First-principles data

a-GeSe2, reaction Ge-Se + HBr → Ge-Br + H-Se of one molecule with one Ge-Se bond, attack on Ge bonded to 4 Se, cleaving one typical 2.36 Å bond to Se that bridges 2 Ge at 102°; r²SCAN+rVV10 (remark: this method missed its lab check on reaction energies; a learned potential made the glass); change in Gibbs free energy on reaction at 1 bar per gaseous species and 25 °C 0.82 eV; change in Gibbs free energy on reaction at 1 bar per gaseous species and 400 °C 1.36 eV; change in Gibbs free energy on reaction at 1 bar per gaseous species and 900 °C 2.05 eV
hydrogenated amorphous silicon, with 10% H (modelled as H12Si108), reaction Si-Si + HBr → Si-Br + H-Si of one molecule with one Si-Si bond, at one 2.33 Å bond picked for a low transition state, with the attacked Si bonded to 4 Si, and the leaving Si to 4 Si at angles of 89°, 111° and 134° to the bond; r²SCAN+rVV10 (remark: this method missed its lab check on reaction energies; a learned potential made the glass; other bonds change too; some cells of the glass have a lower form; the attacked bond doesn't fully break); change in Gibbs free energy on reaction at 1 bar per gaseous species and 25 °C 0.10 eV; change in Gibbs free energy on reaction at 1 bar per gaseous species and 400 °C 0.65 eV; change in Gibbs free energy on reaction at 1 bar per gaseous species and 900 °C 1.35 eV
porous organosilicate glass (SiCOH) with a CH3:Si ratio of 2:3 (Si27C18O45H54 model), reaction Si-O + CH3OH → Si-OCH3 + H-O of one molecule with one Si-O bond, single site chosen for low product energy, bond length: 1.63 Å, attacked Si coordination: 3 O + 1 C, leaving O coordination: 2 Si, bond angle at that O: 138°; r²SCAN+rVV10 (remark: this method missed its lab check on reaction energies; the glass is a bond-switching model); change in Gibbs free energy on reaction at 1 bar per gaseous species and 25 °C 0.10 eV; change in Gibbs free energy on reaction at 1 bar per gaseous species and 400 °C 0.70 eV; change in Gibbs free energy on reaction at 1 bar per gaseous species and 900 °C 1.45 eV
a-Al3O3N, reaction Al-N + HCl → Al-Cl + H-N of one molecule with one Al-N bond, scission of one typical 1.84 Å bond, first shell of attacked Al: 1 O + 3 N, of departing N: 4 Al, Al–N–Al angles involving this bond 102°, 107° and 118°; r²SCAN+rVV10 (remark: this method missed its lab check on reaction energies; a learned potential made the glass; other bonds change too; the search is unsure in glasses with a metal; the molecule falls apart with no barrier; the attacked bond doesn't fully break; includes a lasting rearrangement of the glass); change in Gibbs free energy on reaction at 1 bar per gaseous species and 25 °C 2.86 eV; change in Gibbs free energy on reaction at 1 bar per gaseous species and 400 °C 3.50 eV; change in Gibbs free energy on reaction at 1 bar per gaseous species and 900 °C 4.32 eV
a-Ga2O3, reaction Ga-O + HCl → Ga-Cl + H-O of one molecule with one Ga-O bond, one site picked for a low TS, d(Ga–O) = 2.03 Å, CN(attacked Ga) = 5 O, CN(leaving O) = 4 Ga, ∠Ga–O–Ga = 92°, 94°, 138° to the bond; r²SCAN+rVV10 (remark: this method missed its lab check on reaction energies; a learned potential made the glass; other bonds change too; the search is unsure in glasses with a metal; the molecule splits at another bond first); change in Gibbs free energy on reaction at 1 bar per gaseous species and 25 °C 0.42 eV; change in Gibbs free energy on reaction at 1 bar per gaseous species and 400 °C 1.03 eV; change in Gibbs free energy on reaction at 1 bar per gaseous species and 900 °C 1.83 eV
a-SnO2, reaction Sn-O + H2 → Sn-H + H-O of one molecule with one Sn-O bond, for one 2.05 Å Sn–O bond chosen for its low-energy transition state, attacked Sn coordinated by 5 O, leaving O by 3 Sn, Sn–O–Sn angles 102° and 131° to that bond; r²SCAN+rVV10 (remark: this method missed its lab check on reaction energies; a learned potential made the glass; other bonds change too; the search is unsure in glasses with a metal; reducing the cations instead may be far more favourable; the attacked bond doesn't fully break); change in Gibbs free energy on reaction at 1 bar per gaseous species and 25 °C -0.11 eV; change in Gibbs free energy on reaction at 1 bar per gaseous species and 400 °C 0.37 eV; change in Gibbs free energy on reaction at 1 bar per gaseous species and 900 °C 1.02 eV
amorphous SiC:H dielectric whose H atomic fraction is 42% (represented by Si40C44H60), reaction Si-Si + H2S → Si-SH + H-Si of one molecule with one Si-Si bond, single site chosen for a low-energy TS: bond length 2.4 Å, Si under attack bound to 3 C and 1 Si, departing Si bound to 3 C and 1 Si with angles of 96°, 101° and 118° to that bond; r²SCAN+rVV10 (remark: this method missed its lab check on reaction energies; the glass is a bond-switching model; other bonds change too); change in Gibbs free energy on reaction at 1 bar per gaseous species and 25 °C 0.80 eV; change in Gibbs free energy on reaction at 1 bar per gaseous species and 400 °C 1.43 eV; change in Gibbs free energy on reaction at 1 bar per gaseous species and 900 °C 2.23 eV
amorphous Hf2Si2O5N2, reaction Si-N + HBr → Si-Br + H-N of one molecule with one Si-N bond, at one 1.78 Å bond picked for a low product and as typical, with the attacked Si bonded to 3 O and 1 N, and the leaving N to 3 Si at angles of 116° and 120° to the bond; r²SCAN+rVV10 (remark: this method missed its lab check on reaction energies; a learned potential made the glass; the search is unsure in glasses with a metal; the molecule falls apart with next to no barrier); change in Gibbs free energy on reaction at 1 bar per gaseous species and 25 °C 0.11 eV; change in Gibbs free energy on reaction at 1 bar per gaseous species and 400 °C 0.74 eV; change in Gibbs free energy on reaction at 1 bar per gaseous species and 900 °C 1.54 eV
a-WO3, reaction W-O + HCl → W-Cl + H-O of one molecule with one W-O bond, at a typical 1.69 Å W–O bond, attacked W bonded to 5 O, leaving O bonded to 1 W; r²SCAN+rVV10 (remark: this method missed its lab check on reaction energies; a learned potential made the glass; its cells are open ones, with large voids; the search is unsure in glasses with a metal; the attacked bond doesn't fully break); change in Gibbs free energy on reaction at 1 bar per gaseous species and 25 °C 0.33 eV; change in Gibbs free energy on reaction at 1 bar per gaseous species and 400 °C 0.91 eV; change in Gibbs free energy on reaction at 1 bar per gaseous species and 900 °C 1.65 eV